DFT results

According to TM, the neutral Hf vacancy (VHf) in Hf<sub>2</sub>AlN (R-3m) (28-atom cell) has a density of states N(E) averaged over approximately E<sub>F</sub> ± 0.4 eV of 0.337 states/eV per atom. According to PBEsol, IrNi<sub>6</sub>Cu<sub>5</sub> (Immm) has a density of states N(E) averaged over approximately E<sub>F</sub> ± 0.4 eV of 1.251 states/eV per atom, a spin polarization ratio near the Fermi energy of -13.09 % and a max. atomic spin moment m<sub>s</sub> of 0.213 μ_B. According to BEEF-vdW, Au<sub>4</sub>In<sub>3</sub>SnSb<sub>4</sub> (Cm) has a density of states N(E) averaged over approximately E<sub>F</sub> ± 0.4 eV of 0.402 states/eV per atom. According to SOGGA, a vanadium-on-Pt substitution (site 2 of 2) in ordered HfPtSe<sub>1.5</sub>Te<sub>2.5</sub> (P1) (1 in 4) (remark: doubtful: the run may have ended in a false, metastable or unconverged electronic or spin state) has a density of states N(E) averaged over approximately E<sub>F</sub> ± 0.4 eV of 0.387 states/eV per atom, a net magnetic moment of the simulation cell (spin only) of 0.001 μ_B and a max. atomic spin moment m<sub>s</sub> of 0.002 μ_B. According to vdW-DF, a neutral C vacancy (site 1 of 2) in Y8C4Bi (C2/m) (26-atom cell) has a density of states N(E) averaged over approximately E<sub>F</sub> ± 0.4 eV of 0.825 states/eV per atom. At the HSE06 level, a Mg-on-Ti substitution (MgTi) in TiAgZn<sub>6</sub> (P4/mmm) (1 in 4) shows a density of states N(E) averaged over approximately E<sub>F</sub> ± 0.4 eV of 0.277 states/eV per atom. At the HSE06 level, the neutral Al vacancy (VAl) in Ru<sub>2</sub>PtCuAl<sub>2</sub> (Cmmm) (24-atom cell) shows a density of states N(E) averaged over approximately E<sub>F</sub> ± 0.4 eV of 0.612 states/eV per atom. At the vdW-DF-cx level, a K-on-Ba substitution (KBa) in Ba<sub>3</sub>SrAs (R-3m) (1 in 21) shows a density of states N(E) averaged over approximately E<sub>F</sub> ± 0.4 eV of 0.977 states/eV per atom. At the r²SCAN level, a P-on-Te substitution (PTe) in Pd<sub>6</sub>SnTe<sub>2</sub> (P-62m) (1 in 6) shows a density of states N(E) averaged over approximately E<sub>F</sub> ± 0.4 eV of 0.429 states/eV per atom. At the PBEsol level, a neutral Ge vacancy in HfFeGe (P4/nmm) (24-atom cell) shows a density of states N(E) averaged over approximately E<sub>F</sub> ± 0.4 eV of 0.830 states/eV per atom, a spin polarization ratio near the Fermi energy of -16.86 %, a net magnetic moment of the simulation cell (spin only) of 5.934 μ_B and a max. atomic spin moment m<sub>s</sub> of 1.480 μ_B. At the rev-vdW-DF2 level, a neutral Mg-on-Pt antisite (MgPt) (next to 5 Mg and 4 Zr) in Mg<sub>3</sub>ZrPt<sub>2</sub> (Pmc2<sub>1</sub>) (24-atom cell) shows a density of states N(E) averaged over approximately E<sub>F</sub> ± 0.4 eV of 0.510 states/eV per atom. At the PBEsol level, a Mn-on-Mg substitution (MnMg) in Mg<sub>2</sub>Sc<sub>6</sub>O (Fm-3m) (1 in 8) shows a density of states N(E) averaged over approximately E<sub>F</sub> ± 0.4 eV of 1.139 states/eV per atom, a spin polarization ratio near the Fermi energy of -0.55 %, a net magnetic moment of the simulation cell (spin only) of 2.133 μ_B and a max. atomic spin moment m<sub>s</sub> of 3.385 μ_B. At the HSE06 level, Ti<sub>15</sub>VMo<sub>8</sub>Co<sub>8</sub> (F-43m) shows a density of states N(E) averaged over approximately E<sub>F</sub> ± 0.4 eV of 0.460 states/eV per atom. At the MVS level, Sb<sub>3</sub>Te<sub>4</sub> (Cmmm) shows a density of states N(E) averaged over approximately E<sub>F</sub> ± 0.4 eV of 0.352 states/eV per atom. According to r²SCAN+SOC, Hf<sub>6</sub>VBi<sub>2</sub> (P31m) has a density of states N(E) averaged over approximately E<sub>F</sub> ± 0.4 eV of 0.716 states/eV per atom. At the optB86b-vdW level, neutral interstitial O (O<sub>i</sub>) in Ti<sub>4</sub>NiAgAl<sub>6</sub> (Imm2) (24-atom cell) shows a density of states N(E) averaged over approximately E<sub>F</sub> ± 0.4 eV of 0.597 states/eV per atom. According to OFR2, Ba<sub>5</sub>As<sub>3</sub> (P6<sub>3</sub>/mcm) has a density of states N(E) averaged over approximately E<sub>F</sub> ± 0.4 eV of 0.360 states/eV per atom. According to r²SCAN, the neutral Nb vacancy (VNb) (next to 5 Cu and 4 Nb) in Nb<sub>3</sub>Cu (P4/nmm) (32-atom cell) has a density of states N(E) averaged over approximately E<sub>F</sub> ± 0.4 eV of 0.921 states/eV per atom. According to HSE06, an Au-on-Ag substitution (AuAg) (next to 8 Ag, 1 Pd and 3 Pt) in PtPd<sub>2</sub>Ag<sub>6</sub> (C2/m) (8.33% Au) has a density of states N(E) averaged over approximately E<sub>F</sub> ± 0.4 eV of 0.225 states/eV per atom. At the r²SCAN level, Mg<sub>2</sub>FeCo<sub>3</sub> (R-3m) shows a density of states N(E) averaged over approximately E<sub>F</sub> ± 0.4 eV of 0.638 states/eV per atom, a spin polarization ratio near the Fermi energy of -50.33 % and a max. atomic spin moment m<sub>s</sub> of 2.828 μ_B. According to LDA, a Co-on-Ge substitution (CoGe) (8-fold site) in Ca<sub>5</sub>Ge<sub>3</sub>O (Fmmm) (1 in 12) has a density of states N(E) averaged over approximately E<sub>F</sub> ± 0.4 eV of 0.638 states/eV per atom, a spin polarization ratio near the Fermi energy of -23.39 %, a net magnetic moment of the simulation cell (spin only) of 1.912 μ_B and a max. atomic spin moment m<sub>s</sub> of 1.654 μ_B. According to r²SCAN, the neutral Sn vacancy (VSn) in AgCuNiSn (P2<sub>1</sub>/m) (32-atom cell) has a density of states N(E) averaged over approximately E<sub>F</sub> ± 0.4 eV of 0.428 states/eV per atom. At the HSE06 level, the neutral P vacancy (VP) (3-fold site) in TaRhP (P31m) (27-atom cell) shows a density of states N(E) averaged over approximately E<sub>F</sub> ± 0.4 eV of 0.465 states/eV per atom. At the N12-SX level, SrTiPt2Al (I-4m2) shows a density of states N(E) averaged over approximately E<sub>F</sub> ± 0.4 eV of 0.644 states/eV per atom.